Calculations on a two-dimensional (2D) nanosheet of PbAt2 (space group R-3m) (2 monolayers) with DFT-HSE06 yield a theoretical lowest direct bandgap of 2.525 eV.

With DFT-r2SCAN, we obtain for the (101) surface of V5Pt4Ni (space group P4/mmm) (7.9 Å film) a near-Fermi-level density of states (DOS, window half-width ≈ 0.2 eV) of 1.064 states/eV per atom.